Calculated properties

Formula & System & Theory & Remark & Result \\
\hline
OH-terminated amorphous Al$_2$O$_3$ (7.2 OH nm⁻²) & reaction [C6H13S]* + Mo(CO)6 → [C6H13S]Mo(CO)5* + CO at a full inhibitor layer of hexanethiol (bound by HexSH + OH* → C6H13S* + H2O; 4.5 per nm²), A = 1.11 nm², P = 10 Pa & transition-state theory on HSE06-D3(BJ)//r2SCAN+rVV10 & not checked against measurements; from a constrained structure, not a true saddle; one patch of a glass that a learned potential made; the slab has a lower form; with estimated vibrations & log10 of the net rate per site in s⁻¹, ignoring competing reactions (150 °C) -34.1; log10 of the net rate per site in s⁻¹, ignoring competing reactions (250 °C) -27.6; log10 of the net rate per site in s⁻¹, ignoring competing reactions (350 °C) -23.2 \\
OH-terminated amorphous HfO$_2$ (6.7 OH nm⁻²) & reaction O-H* + HfCp(NMe2)3 → O-Hf(C5H5)(NMe2)2* + HNMe2 (HfCp(NMe2)3 = (cyclopentadienyl)tris(dimethylamido)hafnium) at a full inhibitor layer of butylphosphonic acid (bound by BuPO3H2 + OH* → PC4H10O3* + H2O; 3.3 per nm²), A = 1.19 nm², P = 10 Pa & transition-state theory on rev-vdW-DF2//r2SCAN+rVV10 & not checked against measurements; from a constrained structure, not a true saddle; one patch of a glass that a learned potential made; the final products' energy is unknown; with estimated vibrations & log10 of the net rate per site in s⁻¹, ignoring competing reactions (150 °C) -58.0; log10 of the net rate per site in s⁻¹, ignoring competing reactions (250 °C) -48.3; log10 of the net rate per site in s⁻¹, ignoring competing reactions (350 °C) -41.7 \\
amorphous SiO2 with 4.1 OH per nm², carrying the product of O-H* + MoCl5 → O-MoCl4* + HCl & reaction MoCl4* + H2 → MoHCl3* + HCl, 1.45 nm² cell, gas at 10 Pa & transition-state theory on r2SCAN+rVV10 & not checked against measurements; from a constrained structure, not a true saddle; one patch of a glass that a learned potential made; the precursor's own reaction is doubtful; the slab has a lower form; with estimated vibrations & log10 of the net rate per site in s⁻¹, ignoring competing reactions (150 °C) -7.0; log10 of the net rate per site in s⁻¹, ignoring competing reactions (250 °C) -4.8; log10 of the net rate per site in s⁻¹, ignoring competing reactions (350 °C) -3.3; log10 of the net rate per site in s⁻¹, ignoring competing reactions (450 °C) -2.3 \\
clean ruthenium (0001) surface & reaction [C2H5O]* + Ru(dmbd)(CO)3 → [C2H5O]Ru(dmbd)(CO)2* + CO (Ru(dmbd)(CO)3 = tricarbonyl(2,3-dimethylbutadiene)ruthenium) at a full inhibitor layer of ethanol (bound by EtOH → C2H5O* + ½ H2; 5.7 per nm²), A = 1.57 nm², P = 10 Pa & transition-state theory on optB88-vdW//r2SCAN+rVV10 & not checked against measurements; a spectator ligand has slipped on or left its metal; an unconfirmed saddle; other bonds change too; the separated products may be too high; with estimated vibrations & log10 of the net rate per site in s⁻¹, ignoring competing reactions (150 °C) -24.4; log10 of the net rate per site in s⁻¹, ignoring competing reactions (250 °C) -20.3; log10 of the net rate per site in s⁻¹, ignoring competing reactions (350 °C) -17.5 \\
amorphous Si$_3$N$_4$ surface with 4.3 NH$_2$ nm⁻² and 4.3 NH nm⁻² & reaction N-H* + Ru(PhEt)(Et-chd) → N-Ru(Et-chd)(PhEt·H)* (Ru(PhEt)(Et-chd) = (1-ethyl-1,4-cyclohexadiene)(ethylbenzene)ruthenium) at a full inhibitor layer of acetylacetone (enol) (bound by Hacac + NH2* → C5H7O2* + NH3; 3.4 per nm²), less one molecule per cell,, A = 1.16 nm², P = 10 Pa & transition-state theory on optB88-vdW//r2SCAN+rVV10 & not checked against measurements; a higher saddle may lie on the way; its edge-sharing tetrahedra may be unusually reactive; one patch of a glass that a learned potential made; the product can fall back, so it assumes a further step that takes 1 s; the slab has a lower form; with estimated vibrations & log10 of the net rate per site in s⁻¹, ignoring competing reactions (150 °C) -33.2; log10 of the net rate per site in s⁻¹, ignoring competing reactions (250 °C) -29.8; log10 of the net rate per site in s⁻¹, ignoring competing reactions (350 °C) -27.6 \\
clean tungsten (110) surface & reaction Ru(EtCp)2 → C14H17Ru* + H* (by C-H scission; Ru(EtCp)2 = bis(ethylcyclopentadienyl)ruthenium) at a full inhibitor layer of butanal (bound by butanal → C4H7O* + ½ H2; 4.0 per nm²), less one molecule per cell,, A = 1.48 nm², P = 10 Pa & transition-state theory on rev-vdW-DF2//r2SCAN+rVV10 & not checked against measurements; assumes that the H is carried off; with estimated vibrations & log10 of the net rate per site in s⁻¹, ignoring competing reactions (150 °C) 1.9; log10 of the net rate per site in s⁻¹, ignoring competing reactions (250 °C) 1.2; log10 of the net rate per site in s⁻¹, ignoring competing reactions (350 °C) 0.8 \\